Calculated properties

formula, system, functional, remark, "net GPC (Ir, 100 °C) [atoms/nm²]", "net GPC (Ir, 200 °C) [atoms/nm²]", "net GPC (Ir, 300 °C) [atoms/nm²]"
thermal atomic layer deposition of iridium on the Ir(100) surface from CpIr(η4-C4H6) followed by HCOOH, "doses: 10 Pa for 2 s then 100 Pa for 10 s, with 5 s purges", a mean-field microkinetic model on r²SCAN+rVV10//rev-vdW-DF2 (worse than guessing on published processes), "this model missed its lab check; the model has no sink for the precursor's carbon, so any that stays limits growth; no growth of Ir, with solid C favoured; that may be false, as this functional puts deposition too far uphill", 0.00, 0.00, 0.00